Simulation summary

## Sc$_4$AuIn$_3$ in No. 123
AM05 results
remark: doubtful: it includes the strain energy of another functional's geometry
formation energy: -0.54 eV/atom

## CaZn4S5 in I-4m2, on the lattice of CaZn4Se5
HSE06 results
theoretical E$_{gap}$: 2.68 eV

## MoAgNi2 in I-4m2, on the lattice of MoRuNi2
AM05 results
magnetization M: 0.00 μ_B/atom

## InB4NSb4 in R3m
HSE06 results
density of states N(E) averaged over approximately E$_F$ ± 0.2 eV: 0.031 states/eV per atom

## Ca$_6$Se$_3$S$_2$ in No. 12
mBJ results
theoretical E$_{gap}$: 0.77 eV

## CoPtSe$_4$ in No. 10, uniaxial strain ∥ [010]: -3%
rVV10 results
remark: without LO-TO splitting
highest-frequency Γ mode without LO–TO splitting: 256 cm-1

## Mn$_2$YBiO$_6$ in No. 146
PBEsol results
arithmetic mean of the Voigt and Reuss shear moduli: 52.28 GPa
modulus of elasticity (Hill average): 139.9 GPa
C11: 264.7 GPa
C12: 167.9 GPa
C13: 95.18 GPa
C33: 149.7 GPa

## MnPd$_5$ in No. 65
HSE06 results
density of states N(E) averaged over approximately E$_F$ ± 0.2 eV: 0.399 states/eV per atom
DOS spin polarization near E$_F$: -47.12 %
maximum site-projected spin moment: 4.451 μB

## Rb$_2$BiSbO$_4$ in No. 5, uniaxial strain ∥ [100]: +1.5%
r2SCAN results
distance from bismuth to the furthest atom in its first coordination sphere: 2.310 Å
mean strain normal to the load axis: -0.561 %

## LuScInF$_7$ in No. 38
PBEsol results
lowest zone-centre optic mode frequency (negative when imaginary): -50.75 cm-1
one-third of the trace of the high-frequency dielectric tensor: 2.855
n$_{avg}$ (long-wavelength limit, mean over directions): 1.690

## Pd$_2$AuZn$_3$ in No. 123
PBEsol results
C33: 168.1 GPa
C44: 72.67 GPa
direction-averaged Drude plasma frequency: 7.117 eV
intraband plasma energy for polarisation parallel to the basal plane: 6.730 eV
ħω_p,c: 7.836 eV
product of resistivity and electron mean free path, averaged over directions: 10.39 10⁻¹⁶ Ω m²

## Au$_2$AgNiIn$_2$ in No. 5, (010) in-plane biaxial strain of +3%
r2SCAN+SOC results
density of states N(E) averaged over approximately E$_F$ ± 0.2 eV: 0.406 states/eV per atom